First-principles data

* aqueous half-reaction [Ru(NH3)5(H2O)2]⁴⁺ + e⁻ ⇌ [Ru(NH3)5(H2O)]³⁺ + H2O: PBE0-D3(BJ)/SMD//B3LYP-D4 with no outer waters and a literature proton hydration energy (remark: the same calculation in ωB97M-V/SMD missed its lab check; the method's mean absolute error on like measurements is 0.38 V) E° vs SHE 2.67 V
* half-reaction [Sn(HPO4)(OH)3(H2O)2]⁻(aq) + 2 H⁺(aq) + 2 e⁻ → [Sn(HPO4)(OH)(H2O)]⁻(aq) + 3 H2O, ligand, in any protonation state: phosphate: ωB97M-V/C-PCM//B3LYP-D4 with no outer waters (remark: the same calculation in ωB97M-V/SMD missed its lab check) E° vs SHE 0.27 V
* the aqueous half-reaction [Cu(NH2OH)3(H2O)3]²⁺ + e⁻ ⇌ [Cu(NH2OH)3]⁺ + 3 H2O, ligand, in any protonation state: hydroxylamine: ωB97M-V/SMD//B3LYP-D4 with 12 explicit outer waters (remark: the method's mean absolute error on like measurements is 0.19 V; a species may have a lower form) E° vs SHE 0.06 V
* aqueous half-reaction [Cu(C5H10NO2S)(H2O)3]⁺ + e⁻ → [Cu(C5H10NO2S)(H2O)2] + H2O, ligand, in any protonation state: L-methioninate: r2SCAN-D4/SMD//B3LYP-D4 with 12 explicit outer waters (remark: the method's mean absolute error on like measurements is 0.30 V) E° vs SHE 0.02 V
* [Cu(C4H4O5)(H2O)5](aq) + e⁻ ⇌ [Cu(C4H4O5)(H2O)2]⁻(aq) + 3 H2O, ligand, in any protonation state: L-malate: ωB97M-V/SMD//B3LYP-D4 with 12 explicit outer waters (remark: the method's mean absolute error on like measurements is 0.19 V) E° vs SHE -0.09 V
* reduction half-reaction [VOF2(H2O)3] + H⁺ + e⁻ ⇌ [VF2(OH)(H2O)3] in aqueous solution: r2SCAN-D4/SMD//B3LYP-D4 with no outer waters (remark: the same calculation in ωB97M-V/SMD missed its lab check; the method's mean absolute error on like measurements is 0.26 V) E° vs SHE -0.02 V
* one-electron reduction of [VOF(OH)(H2O)3]⁺ to [VOF(OH)(H2O)3] in aqueous solution: PBE0-D3(BJ)/SMD//B3LYP-D4 with no outer waters and a literature proton hydration energy (remark: the same calculation in ωB97M-V/SMD missed its lab check; the method's mean absolute error on like measurements is 0.38 V) E° vs SHE 0.98 V
* [Ru(C10H12N2O8)(H2O)]⁻ + e⁻ ⇌ [Ru(C10H12N2O8)(H2O)]²⁻ (aq), ligand, in any protonation state: ethylenediaminetetraacetate: r2SCAN-D4/SMD//B3LYP-D4 with no outer waters and a literature proton hydration energy (remark: the same calculation in ωB97M-V/SMD missed its lab check; the method's mean absolute error on like measurements is 0.26 V) E° vs SHE -0.68 V